DFT results

- low-density a-InGaZnO4 model with ρ = 5.24 g·cm⁻³, O atom (neighbours Ga at 1.91 Å (which has 4 O), Zn at 2.08 Å (5 O), In at 2.16 Å (6 O), In at 2.16 Å (5 O)), defect-free, quenched sample 6, 1 eV broadening, energy scale calibrated to ZnO's measured peak: LAK with a full core hole on r2SCAN geometries (remark: such values missed their lab check; a learned potential made the glass) onset of the O K-edge absorption (where the cross-section reaches 0.25 Mb) 532.02 eV, centroid of the O K-edge absorption (over 528 to 548 eV) 538.76 eV, peak energy of the O K-edge absorption (1st of 4 peaks) 533.5 eV, peak energy of the O K-edge absorption (2nd of 4 peaks) 535.7 eV, peak energy of the O K-edge absorption (3rd of 4 peaks) 538.4 eV, peak energy of the O K-edge absorption (4th of 4 peaks) 545.7 eV
- amorphous InGaO_x (In/Ga = 1/5), O atom (neighbours Ga at 1.86 Å (which has 4 O), Ga at 1.93 Å (5 O), In at 2.06 Å (5 O); 3.76 Å from the defect) at an O vacancy (charge 0; the missing O was bonded to 3 Ga; nearest metals Ga at 1.5 Å, Ga at 1.6 Å, Ga at 2.3 Å, In at 3.5 Å and Ga at 3.7 Å), 1 eV broadening, energy scale calibrated to ZnO's measured peak: r2SCAN with a full core hole (remark: such values missed their lab check; a learned potential made the glass) onset of the O K-edge absorption (where the cross-section reaches 0.25 Mb) 532.28 eV, centroid of the O K-edge absorption (over 528 to 548 eV) 538.63 eV, peak energy of the O K-edge absorption (1st of 2 peaks) 535.2 eV, peak energy of the O K-edge absorption (2nd of 2 peaks) 541.1 eV
- amorphous In-Ga-Zn oxide (In:Ga:Zn = 1:4:1), O atom (neighbours Ga at 1.86 Å (which has 5 O), Ga at 1.87 Å (5 O), Ga at 1.94 Å (5 O); 2.64 Å from the defect) at an O vacancy (charge 0; the missing O was bonded to 1 In, 1 Ga and 1 Zn; nearest metals In at 2.3 Å, Zn at 2.3 Å, Ga at 2.6 Å, Ga at 2.6 Å and Zn at 3.2 Å), 1 eV broadening, energy scale calibrated to ZnO's measured peak: r2SCAN with a full core hole (remark: such values missed their lab check; a learned potential made the glass; it may ionize in a larger cell; includes a lasting rearrangement of the glass) onset of the O K-edge absorption (where the cross-section reaches 0.25 Mb) 532.29 eV, centroid of the O K-edge absorption (over 528 to 548 eV) 539.63 eV, peak energy of the O K-edge absorption (1st of 3 peaks) 534.0 eV, peak energy of the O K-edge absorption (2nd of 3 peaks) 536.8 eV, peak energy of the O K-edge absorption (3rd of 3 peaks) 542.2 eV